Calculated properties

[r²SCAN+D3(BJ)] monoclinic VZnBr4 (C2/m) (remark: not the ground state): average nearest-neighbor distance at the 6-coordinate Zn site = 2.619 Å
[r2SCAN] monoclinic Li2ZnThTe4 (P2/m): average nearest-neighbor distance at the 6-coordinate Zn site = 2.993 Å
[r2SCAN] Mg2Zn4TeSSe4 (C2/m): average nearest-neighbor distance at the 6-coordinate Zn site = 2.696 Å
[HSE06] monoclinic K2ZnPbO4 (P2/m): average nearest-neighbor distance at the 6-coordinate Zn site = 2.209 Å
[r2SCAN] monoclinic SrCaZnTeO6 (Cm): average nearest-neighbor distance at the 6-coordinate Zn site = 2.089 Å
[HSE06] monoclinic ZnY2F8 (C2/m): average nearest-neighbor distance at the 6-coordinate Zn site = 2.026 Å
[r2SCAN] monoclinic BaZn2Pb3S6 (C2/m): average nearest-neighbor distance at the 6-coordinate Zn site = 2.740 Å
[r²SCAN+D3(BJ)] monoclinic PbZnBr2I2 (C2/m): average nearest-neighbor distance at the 6-coordinate Zn site = 2.800 Å
[r2SCAN] ZnTa2O6 (C2/m): average nearest-neighbor distance at the 6-coordinate Zn site = 2.213 Å
[r2SCAN] monoclinic InZnAs2 (P2/m): average nearest-neighbor distance at the 6-coordinate Zn site = 2.713 Å
[r2SCAN] monoclinic Zn5Se4Te (C2/m): average nearest-neighbor distance at the 6-coordinate Zn site = 2.726 Å
[r2SCAN] monoclinic ZnCdH2O2F2 (Pm): average nearest-neighbor distance at the 6-coordinate Zn site = 2.109 Å